Simulation summary

| Formula | Symmetry | System | measured | Method | Remark | Calculated band gap Eg [eV] |
|---|---|---|---|---|---|---|
| Zr2Ni2Li | P4/mbm, tetragonal | - | - | HSE06 | - | 0.0 |
| GeTe2 (germanium ditelluride) | I-42d, tetragonal | (1 1 0) face, slab thickness = 12.4 Å | GeTe2 (cubic): optical gap 0.7 eV (film, annealed at 200 °C, crystallised, some Te-Te bonds, Tauc plot) | SCAN | - | 0.3 |
| CuIn | I4/m, tetragonal | (1 0 0) face, slab thickness = 14.1 Å | - | HISS | - | 0.0 |
| Zr8Fe3Pt | C222, orthorhombic | - | - | r2SCAN | - | 0.0 |
| PdAgZn2 | Fm-3m | (110) surface, 4.3 Å film | - | HISS | - | 0.0 |
| Ba2TlPCl2 | P-6m2, hexagonal | (11-20) face, slab thickness = 4.4 Å | - | r2SCAN | - | 0.7 |
| NaAcPo2 | R-3m, rhombohedral | (11-20) face, slab thickness = 9.6 Å | - | HSE06 | - | 2.0 |
| IrPt4NiSi4 | Pm, monoclinic | - | - | HISS+SOC | - | 0.0 |
| Er2O2Se | P-3m1 | - | - | r2SCAN | doubtful: the cell isn't fully relaxed | 0.8 |
| PbBi2Po4 | R-3m, rhombohedral | two-dimensional structure, 2 monolayers | - | HISS | - | 0.6 |
| MnNi2Zn | Fm-3m | (110) surface, 6.0 Å film | - | HSE06 | - | 0.0 |
| Zn5SSe2Te2 | Cm, monoclinic | (0 1 0) face, slab thickness = 4.1 Å | - | SOGGA | - | 2.5 |
| Ti10BC5Si4 | P2/m, monoclinic | - | - | rMS-RPBEl | - | 0.0 |
| Ti7WO16 | P1, triclinic | - | - | HSE06 | - | 0.7 |
| CaLa2Pd | Pnma, orthorhombic | (0 0 1) face, slab thickness = 9.6 Å | - | HSE06 | - | 0.0 |
| Sc3PTe | P2_1/m, monoclinic | (0 1 0) face, slab thickness = 5.8 Å | - | HSE06 | - | 0.0 |
| Fe5PtPdNi3 | P4mm | (110) surface, 5.5 Å film | - | HSE06 | - | 0.0 |
| MnCo4Ge6 | I-42m | - | - | HISS | - | 0.0 |
| BaMgSi | Pnma, orthorhombic | (0 1 0) face, slab thickness = 11.9 Å | - | HSE06 | - | 0.4 |
| Pd7InSb2 | I4/mmm, tetragonal | (1 0 0) face, slab thickness = 4.0 Å | - | optB88-vdW | - | 0.0 |
| Bi4Sb2S2Te7 | P1, triclinic | two-dimensional structure, 2 monolayers | - | TASK | - | 1.0 |
| Be2Mg5ZnS8 | C2, monoclinic | - | - | HSE06 | - | 4.5 |
| Y5ScAl4 | P4/mmm, tetragonal | - | - | HSE12 | - | 0.0 |
| Ba6PdAg5 | Cmmm | (010) surface, 16.7 Å film | - | HSE06 | - | 0.0 |
| TaCo | P6_3/mmc, hexagonal | - | - | PBEsol+SOC | - | 0.0 |
| Li5SbO5 | C2/m, monoclinic | - | - | N12 | - | 3.4 |
| Sr2ZnGa2 | C2/m, monoclinic | (0 1 0) face, slab thickness = 4.7 Å | - | HSE12 | - | 0.0 |
| HfTi3In2Al2 | I4mm, tetragonal | - | - | r2SCAN+rVV10+SOC | - | 0.0 |
| Ti5Re3 | Pmm2, orthorhombic | - | - | r2SCAN | - | 0.0 |
| BiSb3P4S4 | P1, triclinic | - | - | GW (G0W0 from r2SCAN) | - | 1.7 |
| In2BiSbO4 | P2/m | - | - | HSEsol | - | 0.0 |
| BiSbSSeTe | Pm, monoclinic | - | - | GW (G0W0 from r2SCAN) | - | 0.6 |